Computed values

formula & system & functional & remark & Gibbs free energy rise ΔG (25 °C, between the two barrier-defining points of ωB97M-V) [kJ/mol] \\
\hline
the aqueous cleavage of the Si-Si bond of Si(SiH3)(OH)2-SiH3 (a cluster model of silicon) by HF & 1 further explicit water, etchant at 1 mol/L, associative path & B3LYP-D4/C-PCM & this method missed its lab check & 111.4 \\
the aqueous cleavage of the Ge-Ge bond of GeH2(GeH3)-GeH3 (a cluster model of germanium) by OH⁻ & no further explicit waters, etchant at 1 mol/L, associative path & B3LYP-D4/C-PCM & this method missed its lab check; with so few waters the barrier may be far off; ωB97M-V's barriers for Ge and SiGe are far above those from measured etch rates & 71.8 \\
the aqueous cleavage of the Si-N bond of Si(NH2)3-NH2 (a cluster model of silicon nitride) by water & 6 further explicit waters, in pure water, associative path & B3LYP-D4/C-PCM & this method missed its lab check; ωB97M-V's Si-N barriers are far below those from measured etch rates & 65.9 \\
aqueous oxidation of the Ge-Ge bond of Ge(OGeH3)2(GeH3)-GeH3 (a cluster model of germanium under its native oxide) by H2O2 & 3 extra explicit H2O, [etchant] = 1 M, multistep oxidation pathway & B3LYP-D4/C-PCM & this method missed its lab check; ωB97M-V's barriers for Ge and SiGe are far above those from measured etch rates & 115.2 \\
Ge–Ge bond-breaking reaction of NH₄⁺/HF₂⁻ with GeH₂(OH)-GeH₃, a cluster model for germanium, in water & with 3 extra waters treated explicitly, 1 mol L⁻¹ preassembled etchant, direct pathway involving no adduct & B3LYP-D4/C-PCM & this method missed its lab check; ωB97M-V's barriers for Ge and SiGe are far above those from measured etch rates & 142.7 \\
cleavage of the Hf–O bond by the oxygen atom of NH₂OH in a Hf(OH)₃-OHf(OH)₃ cluster representing HfO₂ in water & 3 additional explicit waters, etchant concentration 1 mol/L, via initial coordination of the entering group to the metal & B3LYP-D4/C-PCM & this method missed its lab check; the metal has fewer neighbors than in many solids, so may react far more easily than its film; the metal may hold too few waters; ωB97M-V's barriers on metals are below measured ones; forms with a further bridge, which can be much lower, were left out & 40.8 \\
Si-O bond breaking by HF₂⁻(aq) in SiO₂ modeled as a SiF₃-OSi(OH)₃ cluster & associative attack at 1 molar etchant, with 6 more water molecules included explicitly & B3LYP-D4/C-PCM & this method missed its lab check & 28.5 \\
Si–C bond oxidation by H₂O₂ in aqueous solution for the Si(OH)F₂-CH₃ cluster model of low-k organosilicate glass & 3 extra explicit H2O, [etchant] = 1 M, multistep oxidation pathway & B3LYP-D4/C-PCM & this method missed its lab check & 125.8 \\
aqueous oxidation of the Si-Ge bond of SiH2-Ge on an edge of a ten-atom cage cut from silicon and capped with H, as on a (100) face, with Si elsewhere (a cluster model of SiGe) by peracetic acid & concerted oxidation with 3 additional explicit waters, etchant concentration 1 mol L⁻¹ & B3LYP-D4/C-PCM & this method missed its lab check; a structure keeps a stray imaginary mode; ωB97M-V's barriers for Ge and SiGe are far above those from measured etch rates & 108.1 \\
the aqueous cleavage of the Si-Si bond of Si(OH)3-SiH2PH2 (a cluster model of phosphorus-doped silicon) by water & 3 further explicit waters, in pure water, associative path & B3LYP-D4/C-PCM & this method missed its lab check & 104.6 \\
Si-O bond rupture in Si(OH)₃-OH induced by OH⁻ in aqueous solution & associative attack at 1 molar etchant, with 2 more water molecules included explicitly & B3LYP-D4/C-PCM & this method missed its lab check & 57.1 \\
the aqueous cleavage of the Sn-O bond of Sn(OH)3-OGa(OH)2(H2O) (a cluster model of an oxide of In, Ga, Zn or Sn, such as IGZO or ITO) by HF with H3O⁺ & 3 further explicit waters, etchant at 1 mol/L, its parts already together, a path on which the metal first binds the new group & B3LYP-D4/C-PCM & this method missed its lab check; the metal has fewer neighbors than in many solids, so may react far more easily than its film; the metal may hold too few waters; ωB97M-V's barriers on metals are below measured ones; forms with a further bridge, which can be much lower, were left out & 54.9 \\